We ran HSE06 (partly with r²SCAN force constants) + T-matrix and Boltzmann transport on phosphorus replacing oxygen in magnesium oxide (MgO) (neutral, 1 unpaired electron, 1e20 defects/cm³) (remark: the same calculation in r2SCAN missed its lab check; leaves out scattering by the defect's spin or reorientation; the change in the bonds probably reaches beyond the atoms calculated) and found that its drop in κ_lat at room temperature is 37 % and its excess thermal resistivity at room temperature is 11 m K/kW. When lithium on a lattice site in silicon (Si) (charge -1, 2 unpaired electrons, no free-carrier scattering, 1e20 defects/cm³) is calculated with HSE06 (partly with r²SCAN force constants) + T-matrix and Boltzmann transport (remark: the same calculation in r2SCAN missed its lab check on dopants that give free carriers; leaves out scattering by the defect's spin or reorientation; rough, as its electronic state depends on the k-points; rough, as an atom is too loosely held to be harmonic), the drop in κ_lat at room temperature is 77 % and the excess thermal resistivity at room temperature is 19 m K/kW. We ran HSE06 (partly with r²SCAN force constants) + T-matrix and Boltzmann transport on a hydrogen interstitial defect in carbon (C) in Fd-3m, no. 227 (neutral, 1 unpaired electron, 1e20 defects/cm³) (remark: the same calculation in r2SCAN missed its lab check; leaves out scattering by the defect's spin or reorientation; from a small supercell, whose images affect the defect strongly) and found that its drop in κ_lat at room temperature is 48 % and its excess thermal resistivity at room temperature is 0.36 m K/kW. We ran PBEsol (partly with r²SCAN force constants) + T-matrix and Boltzmann transport on zinc replacing gallium in gallium nitride (GaN) (charge -1, no free-carrier scattering, 1e20 defects/cm³, averaged over directions) (remark: the same calculation in r2SCAN missed its lab check on dopants that give free carriers; the defect's scattering is probably a little low) and found that its drop in κ_lat at room temperature is 21 % and its excess thermal resistivity at room temperature is 1.2 m K/kW. When fluorine replacing arsenic in indium arsenide (InAs) (neutral, F relaxed off the site, like an interstitial beside a vacancy, 1e20 defects/cm³) is calculated with HSE06 (partly with r²SCAN force constants) + T-matrix and Boltzmann transport (remark: the same calculation in r2SCAN missed its lab check; rough, as a distortion around the defect is nearly unstable), the drop in κ_lat at room temperature is 62 % and the excess thermal resistivity at room temperature is 61 m K/kW. We ran HSE06 (partly with r²SCAN force constants) + T-matrix and Boltzmann transport on a vacancy on As's site in gallium arsenide (GaAs) (charge +3, no free-carrier scattering, 1e20 defects/cm³) (remark: the same calculation in r2SCAN missed its lab check on dopants that give free carriers; the defect's scattering is probably a little low; a lower structure may have been missed; this charge state may not be the stable one) and found that its drop in κ_lat at room temperature is 64 % and its excess thermal resistivity at room temperature is 38 m K/kW. When V on C's site in 3C-SiC in F-43m (charge +3, V relaxed off the site, like an interstitial beside a vacancy, no free-carrier scattering, 1e20 defects/cm³) is calculated with PBEsol (partly with r²SCAN force constants) + T-matrix and Boltzmann transport (remark: the same calculation in r2SCAN missed its lab check on dopants that give free carriers; the defect's scattering is probably a little low; may not be converged in the phonon mesh), the drop in κ_lat at room temperature is 69 % and the excess thermal resistivity at room temperature is 4.5 m K/kW. When a hydrogen interstitial defect in gallium phosphide (GaP) (charge +1, no free-carrier scattering, 1e20 defects/cm³) is calculated with r²SCAN + T-matrix and Boltzmann transport (remark: this method missed its lab check on dopants that give free carriers; the defect's scattering is probably a little low; rough, as an atom is too loosely held to be harmonic), the drop in κ_lat at room temperature is 66 % and the excess thermal resistivity at room temperature is 19 m K/kW. We ran r²SCAN + T-matrix and Boltzmann transport on nitrogen replacing oxygen in wurtzite beryllium oxide (neutral, 1 unpaired electron, 1e20 defects/cm³, averaged over directions) (remark: this method missed its lab check; leaves out scattering by the defect's spin or reorientation) and found that its drop in κ_lat at room temperature is 42 % and its excess thermal resistivity at room temperature is 2.0 m K/kW. We ran HSE06 (partly with r²SCAN force constants) + T-matrix and Boltzmann transport on antimony replacing phosphorus in indium phosphide (InP) (neutral, 1e20 defects/cm³) (remark: the same calculation in r2SCAN missed its lab check) and found that its drop in κ_lat at room temperature is 56 % and its excess thermal resistivity at room temperature is 18 m K/kW. When hydrogen replacing arsenic in aluminum arsenide (AlAs) (neutral, H relaxed off the site, like an interstitial beside a vacancy, 1e20 defects/cm³) is calculated with PBEsol (partly with r²SCAN force constants) + T-matrix and Boltzmann transport (remark: the same calculation in r2SCAN missed its lab check), the drop in κ_lat at room temperature is 69 % and the excess thermal resistivity at room temperature is 32 m K/kW. We ran HSE06 (partly with r²SCAN force constants) + T-matrix and Boltzmann transport on aluminum replacing gallium in gallium antimonide (GaSb) (neutral, 1e20 defects/cm³) (remark: the same calculation in r2SCAN missed its lab check) and found that its drop in κ_lat at room temperature is 10 % and its excess thermal resistivity at room temperature is 2.8 m K/kW. We ran HSE06 (partly with r²SCAN force constants) + T-matrix and Boltzmann transport on zinc on a lattice site in germanium (Ge) (charge -2, no free-carrier scattering, 1e20 defects/cm³) (remark: the same calculation in r2SCAN missed its lab check on dopants that give free carriers) and found that its drop in κ_lat at room temperature is 26 % and its excess thermal resistivity at room temperature is 5.2 m K/kW. We ran r²SCAN + T-matrix and Boltzmann transport on Li on Zn's site in ZnInGaO4 in R3m (ordered model, charge -1, no free-carrier scattering, 1e20 defects/cm³, averaged over directions) (remark: this method missed its lab check on dopants that give free carriers; the defect's scattering is probably a little low; the real, disordered material conducts heat much less well; probably a little high, from the phonon mesh) and found that its drop in κ_lat at room temperature is 10 % and its excess thermal resistivity at room temperature is 4.5 m K/kW. When phosphorus replacing aluminum in aluminum nitride (AlN) (neutral, 1e20 defects/cm³, averaged over directions) is calculated with r²SCAN + T-matrix and Boltzmann transport (remark: this method missed its lab check), the drop in κ_lat at room temperature is 59 % and the excess thermal resistivity at room temperature is 4.3 m K/kW. We ran HSE06 (partly with r²SCAN force constants) + T-matrix and Boltzmann transport on tantalum replacing silicon in zinc-blende GeSi in F-43m, no. 216 (ordered model, charge +1, Ta relaxed off the site, like an interstitial beside a vacancy, no free-carrier scattering, 1e20 defects/cm³) (remark: the same calculation in r2SCAN missed its lab check on dopants that give free carriers; from a small supercell, whose images affect the defect strongly; the real, disordered material conducts heat much less well) and found that its drop in κ_lat at room temperature is 78 % and its excess thermal resistivity at room temperature is 26 m K/kW.